First-principles data

crystal & symmetry & theory & result \\
\hline
MnTlAs & P4/nmm & r2SCAN+rVV10 & net magnetization 0.00 μB/atom \\
CsSrBiO$_3$ & P-3m1 & DFT-r2SCAN & r2SCAN high-frequency relative permittivity 3.71 \\
SmPtSn & Pnma & DFT-r2SCAN & crystallographic density D$_x$ 11.35 g/cm3; formation energy with respect to competing phases 8 meV atom⁻¹; density of states at the Fermi level 0.48 per eV per atom \\
CsBTeS & C2/m & r2SCAN+rVV10 & minimum optical phonon frequency at q = 0 24 cm-1; maximum zone-center phonon frequency with LO-TO splitting 890 cm-1 \\